the H-loss channel forming Fe(CO)3⁻ in DEA to gaseous FeH(CO)3 was studied in ωB97M-V//ωB97X-D3(BJ) (remark: not checked against measurements; a ground state's spin is unsure), where its thermochemical threshold energy at 0 K equals 1.30 eV.